Calculations on Fe incorporated on the Sc sublattice in ordered Sc0.125Al0.875N (Cm) (an ordered alloy, in the growth that favours it most, with chemical potentials relative to the elements of 0 eV for Fe and -3.33 eV for Sc) with r²SCAN with HSE06 band edges (remark: the host itself is unstable; the chemical potentials are unsure; an unsure finite-size correction; not checked against measurements) yield a formation energy at the VBM for charge state +3 of -2.13 eV.
With r²SCAN+rVV10 with HSE06 band edges, we obtain for Ta incorporated on the B sublattice in hexagonal boron nitride (in the growth that favours it most, with chemical potentials relative to the elements of -0.92 eV for Ta and -0.88 eV for B) (remark: not converged with the cell's size; an unsure finite-size correction; not checked against measurements) a formation energy at the VBM for charge state +2 of 1.10 eV and a formation energy at the VBM for charge state -3 of 22.38 eV.
Calculations on vanadium (V, which isn't a vacancy) on Be's site in wurtzite BeO (P63mc) (in the growth that favours it most, with chemical potentials relative to the elements of -0.08 eV for V and -1.49 eV for Be) with r²SCAN with HSE06 band edges (remark: an unsure finite-size correction; not checked against measurements) yield a formation energy at the VBM for charge state +3 of -5.44 eV, a formation energy at the VBM for charge state -3 of 28.98 eV and a formation energy at the VBM for charge state -4 of 39.22 eV.
Calculations on Ag incorporated on the Zn sublattice in indium gallium zinc oxide (R3m) (in the growth that favours it most, with chemical potentials relative to the elements of 0 eV for Ag and -2.18 eV for Zn) with r²SCAN with HSE06 band edges (remark: not checked against measurements) yield a formation energy at the VBM for charge state +1 of 0.52 eV, a formation energy at the VBM for charge state 0 of 1.84 eV, a formation energy at the VBM for charge state -1 of 4.22 eV and a defect formation energy with E_F halfway between the VBM and CBM of 1.84 eV.
With r²SCAN+rVV10 with HSE06 band edges, we obtain for Cu incorporated on the In sublattice in cubic indium arsenide (F-43m) (in the growth that favours it most, with chemical potentials relative to the elements of 0 eV for Cu and -0.72 eV for In) (remark: not checked against measurements) a formation energy at the VBM for charge state -1 of 1.56 eV, a formation energy at the VBM for charge state -2 of 2.16 eV and a defect formation energy with E_F halfway between the VBM and CBM of 1.35 eV.
With r²SCAN+rVV10 with HSE06 band edges, we obtain for Na incorporated on the Zn sublattice in zinc telluride (F-43m) (in the growth that favours it most, with chemical potentials relative to the elements of -1.62 eV for Na and -0.99 eV for Zn) (remark: not checked against measurements) a formation energy at the VBM for charge state -1 of 1.66 eV and a defect formation energy with E_F halfway between the VBM and CBM of 0.50 eV.
Calculations on Y on Al's site in In3AlAs4 (P-43m) (an ordered alloy, in the growth that favours it most, with chemical potentials relative to the elements of -2.95 eV for Y and -0.49 eV for Al) with r²SCAN+rVV10 with HSE06 band edges (remark: not checked against measurements) yield a formation energy at the VBM for charge state 0 of 1.66 eV and a defect formation energy with E_F halfway between the VBM and CBM of 1.66 eV.
With r²SCAN with HSE06 band edges, we obtain for Sc incorporated on the Al sublattice in zinc-blende aluminum arsenide (F-43m) (in the growth that favours it most, with chemical potentials relative to the elements of -3.19 eV for Sc and -1.25 eV for Al) (remark: the defect may not keep this charge in a larger cell; not checked against measurements) a formation energy at the VBM for charge state -1 of 4.06 eV.
With r²SCAN with HSE06 band edges + a polaron self-interaction correction, we obtain for Sc incorporated on the Hf sublattice in ordered Hf0.5Zr0.5O2 (Cmmm) (in the growth that favours it most, with chemical potentials relative to the elements of -8.01 eV for Sc and -9.21 eV for Hf) (remark: the host itself is unstable; the chemical potentials are unsure; not checked against measurements) a formation energy at the VBM for charge state 0 of 1.67 eV.
Calculations on Nb incorporated on the Ti sublattice in tausonite (strontium titanate) (in the growth that favours it most, with chemical potentials relative to the elements of 0 eV for Nb and -1.53 eV for Ti) with r²SCAN with HSE06 band edges (remark: not checked against measurements) yield a formation energy at the VBM for charge state +1 of -3.20 eV and a defect formation energy with E_F halfway between the VBM and CBM of -1.53 eV.
With r²SCAN with HSE06 band edges, we obtain for the P interstitial in hafnon (hafnium silicate) (in the growth that favours it most, with chemical potentials relative to the elements of 0 eV for P) (remark: a lower state may be missing; not checked against measurements) a formation energy at the VBM for charge state +2 of -0.22 eV, a formation energy at the VBM for charge state +1 of 3.22 eV, a formation energy at the VBM for charge state 0 of 7.67 eV, a formation energy at the VBM for charge state -1 of 11.74 eV, a formation energy at the VBM for charge state -2 of 17.36 eV and a formation energy at the VBM for charge state -3 of 22.09 eV.
Calculations on interstitial As in cubic Y2O3 (Ia-3) (in the growth that favours it most, with chemical potentials relative to the elements of 0 eV for As) with r²SCAN with HSE06 band edges (remark: a lower state may be missing; not checked against measurements) yield a formation energy at the VBM for charge state +2 of -0.72 eV, a formation energy at the VBM for charge state +1 of 1.63 eV, a formation energy at the VBM for charge state 0 of 5.57 eV, a formation energy at the VBM for charge state -1 of 8.67 eV, a formation energy at the VBM for charge state -2 of 12.75 eV and a formation energy at the VBM for charge state -3 of 16.65 eV.
With r²SCAN with HSE06 band edges, we obtain for interstitial Mn in rutile SnO2 (P42/mnm) (in the growth that favours it most, with chemical potentials relative to the elements of -1.28 eV for Mn) (remark: a lower state may be missing; an unsure finite-size correction; not checked against measurements) a formation energy at the VBM for charge state +4 of -6.17 eV, a formation energy at the VBM for charge state +3 of -5.19 eV and a defect formation energy with E_F halfway between the VBM and CBM of -0.91 eV.
With r²SCAN with HSE06 band edges, we obtain for Sn incorporated on the S sublattice in zinc-blende cadmium sulfide (in the growth that favours it most, with chemical potentials relative to the elements of 0 eV for Sn and -1.61 eV for S) (remark: the defect may not keep this charge in a larger cell; not checked against measurements) a formation energy at the VBM for charge state -2 of 7.10 eV.
With r²SCAN with HSE06 band edges + a hydrogenic model with r²SCAN's band mass, we obtain for substitutional Cu in diamond-cubic germanium (Fd-3m) (in the growth that favours it most, with chemical potentials relative to the elements of 0 eV for Cu and 0 eV for Ge) (remark: an unsure finite-size correction; not checked against measurements) a formation energy at the VBM for charge state 0 of 1.95 eV.
With r²SCAN+rVV10 with HSE06 band edges + a hydrogenic model with r²SCAN's band mass, we obtain for interstitial Na in 2H-WSe2 (P63/mmc) (in the growth that favours it most, with chemical potentials relative to the elements of -1.42 eV for Na) (remark: a lower state may be missing; not checked against measurements) a formation energy at the VBM for charge state 0 of 2.09 eV.
Calculations on interstitial Li in trigonal Te (P3121) (in the growth that favours it most, with chemical potentials relative to the elements of -1.77 eV for Li) with r²SCAN+rVV10 with HSE06 band edges + a hydrogenic model with r²SCAN's band mass (remark: an unsure finite-size correction; a lower state may be missing; not checked against measurements) yield a formation energy at the VBM for charge state 0 of 1.03 eV.
Calculations on S incorporated on the O sublattice in body-centered tetragonal niobium dioxide (I4_1/a) (on the 16f site with 3 Nb neighbours at a mean 2.04 Å, in the growth that favours it most, with chemical potentials relative to the elements of -1.34 eV for S and -3.52 eV for O) with r²SCAN with HSE06 band edges (remark: a lower state may be missing; not converged with the cell's size; not checked against measurements) yield a formation energy at the VBM for charge state 0 of 2.19 eV.
Calculations on Ga incorporated on the Al sublattice in Al7BN8 (Cm) (an ordered alloy, on the 4b site with 4 N neighbours at a mean 1.90 Å, in the growth that favours it most, with chemical potentials relative to the elements of 0 eV for Ga and -1.96 eV for Al) with r²SCAN with HSE06 band edges (remark: the host itself is unstable; the chemical potentials are unsure; not checked against measurements) yield a formation energy at the VBM for charge state +2 of -1.41 eV, a formation energy at the VBM for charge state +1 of -0.76 eV, a formation energy at the VBM for charge state 0 of -0.04 eV and a defect formation energy with E_F halfway between the VBM and CBM of -0.04 eV.
Calculations on the H interstitial in rhombohedral molybdenum disulfide (in the growth that favours it most, with chemical potentials relative to the elements of -0.71 eV for H) with r²SCAN+rVV10 with HSE06 band edges (remark: a lower state may be missing; not checked against measurements) yield a formation energy at the VBM for charge state +1 of 1.33 eV, a formation energy at the VBM for charge state 0 of 2.28 eV, a formation energy at the VBM for charge state -1 of 3.42 eV and a defect formation energy with E_F halfway between the VBM and CBM of 2.04 eV.
Calculations on Cl incorporated on the C sublattice in 4H-silicon carbide (on the 2b site with 4 Si neighbours at a mean 1.88 Å, in the growth that favours it most, with chemical potentials relative to the elements of -1.8 eV for Cl and -0.59 eV for C) with r²SCAN with HSE06 band edges (remark: not converged with the cell's size; an unsure finite-size correction; not checked against measurements) yield a formation energy at the VBM for charge state +3 of 1.25 eV and a defect formation energy with E_F halfway between the VBM and CBM of 5.96 eV.
With r²SCAN with HSE06 band edges + a hydrogenic model with r²SCAN's band mass, we obtain for Zn on Al's site in luzonite Ga3AlAs4 (P-43m) (an ordered alloy, in the growth that favours it most, with chemical potentials relative to the elements of -0.22 eV for Zn and -1.03 eV for Al) (remark: not checked against measurements) a formation energy at the VBM for charge state 0 of 0.63 eV.
Calculations on the Ti interstitial in α-aluminum fluoride (R-3c) (with the pure elements as reservoirs) with hybrid DFT (HSE06) (remark: a lower state may be missing; the guest may have taken a host atom's site; a hybrid suits this metal reservoir poorly; not checked against measurements) yield a formation energy at the VBM for charge state +4 of -15.64 eV.
Calculations on Sc incorporated on the Ge sublattice in rhombohedral germanium telluride (in the growth that favours it most, with chemical potentials relative to the elements of -3.48 eV for Sc and 0 eV for Ge) with r²SCAN+rVV10 with HSE06 band edges + a hydrogenic model with r²SCAN's band mass (remark: not checked against measurements) yield a formation energy at the VBM for charge state 0 of 1.26 eV.